Formula, Symmetry, Case, Functional, Distance between the Ti-N neighbours that the load stretches most (at 0% shear strain) [Å], Distance between the Ti-N neighbours that the load stretches most (at 1.4% shear strain) [Å], Distance between the Ti-N neighbours that the load stretches most (at 3.5% shear strain) [Å], Distance between the Ti-N neighbours that the load stretches most (at 7% shear strain) [Å], Distance between the Ti-N neighbours that the load stretches most (at 10.5% shear strain) [Å], Distance between the Ti-N neighbours that the load stretches most (at 14% shear strain) [Å]
TiN, "Fm-3m, No. 225", fully relaxed (111)[1-10] shear deformation, DFT-r2SCAN, 2.116, 2.127, 2.144, 2.175, 2.209, 2.245